Simulation summary

Within hybrid DFT (HSE06), the (0001) surface of CoGeTe3 (R-3) (ending in 3 Te over Ge, from the bulk band edges) is found to have a CBM depth below vacuum of 4.33 eV.

Within r2SCAN+rVV10, a random alloy of HgSe0.738Te0.262 (P3221) is found to have an average first-neighbour Hg–Se interatomic distance of 2.54 angstrom and an average first-neighbour Hg–Te interatomic distance of 2.69 angstrom.

Within r2SCAN with HSE06 band edges, a Ca-on-Na antisite defect in devitrite (Na₂Ca₃Si₆O₁₆) (Wyckoff position 2i (0.1, 0.37, 0.02), at the chemical potential limit that most favours the defect) is found to have a defect formation energy at mid-gap of -0.80 eV.

Within DFT (r2SCAN), Ti₃GaC₂ MAX phase(0001) (top layer Ga, then Ti) is found to have a workfunction of 4.52 eV.

A S atom occupying an O lattice site in beta-Cs₂I₄O₁₁ (4e site (0.4, 0.03, 0.61)) was studied in r2SCAN with HSE06 band edges (remark: further charges may be stable), where its number of singly occupied orbitals in the +4 charge state equals 2, its number of singly occupied orbitals in the +2 charge state equals 0.00 and its number of singly occupied orbitals in the 0 charge state equals 0.00.

silver thioarsenate(010) (No. 31) (top layer 2 S, then 2 Ag) was studied in DFT (r2SCAN), where its surface relaxation Δz of the outer S atoms (relative to the slab center, outward positive) equals 0.11 angstrom.

Ag vacancy in Ag2HgSiS4 (Pmn21) was studied in DD-RSH-CAM, where its E(+/-) - E_VBM equals 0.41 eV and its E_CBM - E(+/-) equals 1.67 eV.

Within r2SCAN with HSE06 band edges, a F atom occupying an O lattice site in magnesium tantalate (No. 60) (Wyckoff 8d, x = 0.08, y = 0.12, z = 0.59) is found to have a number of singly occupied orbitals in the +1 charge state of 0.00, a number of singly occupied orbitals in the 0 charge state of 1 and a number of singly occupied orbitals in the -1 charge state of 0.00.

The (100) surface plane of fersmite (calcium metaniobate) (top layer half a plane of Ca, then O, from the bulk band edges) was studied in DFT (r2SCAN), where its VBM depth below vacuum equals 3.96 eV.

The (010) surface plane of calcium tin oxide (Ca₃Sn₂O₇) (No. 36) (top layer 4 O, then 3 O, from the bulk band edges) was studied in DFT (r2SCAN), where its CBM depth below vacuum equals 2.99 eV.

A Se atom occupying a Te lattice site in rubidium telluride (Rb₂Te₃) (No. 62) (4c site (0.01, 0.25, 0.7), most favorable growth conditions for this defect) was studied in r2SCAN+rVV10 with HSE06 band edges, where its defect formation energy at mid-gap equals 0.10 eV.

Within r2SCAN+rVV10 with HSE06 band edges, the Ge vacancy in α-germanium monosulfide is found to have an E(0/-) - E_VBM of 0.17 eV, an E_CBM - E(0/-) of 1.51 eV, an E(-/2-) - E_VBM of 0.25 eV and an E_CBM - E(-/2-) of 1.44 eV.